Calculated properties

1. aminated monoclinic HfO2(001) with 3.8 bridging NH2 and 3.8 bridging OH per nm², recoil ejection of Hf from the surface, kick along the outward normal to the Hf atom, which has 5 Hf-O and 1 Hf-N bonds to the surface and lies 2.15 Å below the highest atom, 1.06 nm² cell at 0 K, one trajectory after a recoil of 12.29 eV, the departing fragment being the kicked atoms with any ligands that hung on them, less any that have broken away: r2SCAN molecular dynamics (remark: may be off, as the trajectory didn't conserve energy well) greatest force pulling the departing fragment back 6.86 eV/Å, upward displacement of the departing fragment at the peak retarding force 0.47 Å